First-principles data

Crystal	Space group	Method	Computed band gap with spin-orbit coupling [eV]
ScTe₂	C2/m	HSE06	0.00
Sr₂IrAl₃	P6₃/mmc	r²SCAN	0.00
Sr₄Pd₅PtP₆	Immm	r²SCAN	0.00
CuFeAtO6	P42nm	r2SCAN+U	0.00